Calculated properties

HSE06 predicts that a neutral Ca-on-Sn antisite in Ca2Pd4InSn in P-3m1 (32-atom cell) has a density of states within about 0.4 eV of the Fermi level of 0.378 states/eV per atom.